{"formula": "WC-type NbN", "case": "(0001) biaxial strain, ε∥ = -0.8%", "xc": "DFT (r2SCAN)", "density of states within about 0.4 eV of the Fermi level [states/eV per atom]": 0.096}
{"formula": "aluminum gallium arsenide (AlGa₅As₆)", "sg": "Cm, No. 8", "xc": "PET-OMat-S (machine-learned potential)", "shear modulus (Hill average) [GPa]": 38.99, "Young's modulus (Hill average) [GPa]": 96.28, "Poisson's ratio (Hill average)": 0.235, "Vickers hardness (empirical estimate) [GPa]": 5.887, "longitudinal speed of sound in a polycrystal [km/s]": 4.840, "transverse speed of sound in a polycrystal [km/s]": 2.849}
{"formula": "As4Se3S3", "case": "sheet", "xc": "DFT (PBE)", "formation energy [eV/atom]": -0.1}
{"formula": "magnesium mercury zinc sulfide (MgHgZn₃S₅)", "sg": "R3m, No. 160", "case": "(11-20) surface, d_slab = 5.8 Å", "xc": "DFT (PBEsol)", "ionization energy [eV]": 5.9}
{"formula": "argutite (GeO₂)", "case": "(001) surface, d_slab = 4.3 Å", "lab value": "bulk GeO2 (rutile, P42/mnm): optical gap = 5.35 eV (direct-allowed transition)", "xc": "PBE0@PBE", "theoretical band gap [eV]": 3.0}
{"formula": "RuNiAl₆ intermetallic", "sg": "P-6m2, No. 187", "xc": "DFT (PBE)", "remark": "doubtful: it includes the strain energy of another functional's geometry", "formation energy [eV/atom]": -0.4}
{"formula": "W2S3Se", "sg": "P3m1", "case": "neutral Se-on-W antisite (next to 6 S), 24-atom cell, from the pure elements", "xc": "DFT (LDA)", "remark": "doubtful: it includes the strain energy of another functional's geometry", "formation energy [eV]": 6.2}
{"formula": "titanium vanadium oxide (TiVO₄)", "sg": "I-4m2, No. 119", "case": "(100) surface, d_slab = 5.6 Å", "xc": "DFT (r2SCAN)", "largest spin moment on one atom [μB]": 0.791}
{"formula": "S5 Se1 W3", "sg": "Cm, No. 8", "case": "nanosheet, 2L", "xc": "r²SCAN+D3(BJ)", "hole mass (harmonic mean over directions) [m_e]": 1.035}
{"formula": "LiSc₂Pt intermetallic", "sg": "Fm-3m, No. 225", "case": "(110) surface, d_slab = 9.2 Å", "xc": "DFT (r2SCAN)", "density of states within about 0.2 eV of the Fermi level [states/eV per atom]": 0.987}
{"formula": "HfZrSiGeO8", "sg": "I-4", "case": "Nb substituting for Zr, 1 in 4", "xc": "DFT (r2SCAN)", "net spin moment of the cell [μB]": 1, "largest spin moment on one atom [μB]": 0.576}
{"formula": "TaMo intermetallic", "sg": "Cmmm, No. 65", "case": "(010) surface, d_slab = 13.8 Å", "xc": "EAM (force field)", "surface energy [J/m2]": 2.2}
{"formula": "D022 TiAl₃(100) surface", "case": "d_slab = 7.6 Å", "xc": "EAM (force field)", "surface energy [J/m2]": 1.0}
{"formula": "C11b Hf₂Cu", "case": "zirconium-on-hafnium substitution, on 1 of 18 sublattice sites", "xc": "DFT (PBE)", "substitution energy [eV]": 0.0}
{"formula": "β-Si3N4", "sg": "P63/m", "case": "C substituting for N (site 1 of 2), 1 in 16", "xc": "DFT (PBEsol)", "net spin moment of the cell [μB]": 1, "largest spin moment on one atom [μB]": 0.222}
{"formula": "Li2TaNbO6", "sg": "R-3", "case": "(11-20) surface, 5.2 Å film", "xc": "HSE06@PBE", "ionization energy [eV]": 8.1}